Task: estimate the HSE06 + spin-orbit coupling result for holes in LaBiO4 in C2/c.
Answer: Seebeck coefficient at 600 K and a carrier concentration of 1e+18 cm⁻³ 830 μV K⁻¹, Seebeck coefficient at 600 K and a carrier concentration of 1e+19 cm⁻³ 632 μV K⁻¹, Seebeck coefficient at 600 K and a carrier concentration of 1e+20 cm⁻³ 434 μV K⁻¹ and Seebeck coefficient at 600 K and a carrier concentration of 1e+21 cm⁻³ 242 μV K⁻¹